formula, symmetry, case, functional, V/N [Å3/atom]
BeGeAs2, P41212, -, DFT-r2SCAN, 20.9
HgSn9Se18, R-3m, -, r2SCAN+rVV10, 27.1
Na6CrO4(O2)2, Pmn21, -, DFT-r2SCAN, 12.7
Ti6TaSnO, Pmn21, -, DFT-r2SCAN, 16.0
Y3O2, Immm, -, DFT-r2SCAN, 17.6
VMo2O6, P42/mnm, -, DFT-r2SCAN, 10.6
MgCd2Se3, Imm2, -, r2SCAN+rVV10, 27.6
Zn2MoO4, P4122, -, DFT-r2SCAN, 10.8
Pt2AlO6, P42/mnm, -, DFT-r2SCAN, 10.2
SrIr2BeB, P4/mmm, -, DFT-PBEsol, 16.7
Th2Si3S, Cmcm, -, DFT (LDA), 21.1
Nb11WB12O, Amm2, no spin, DFT-r2SCAN, 11.2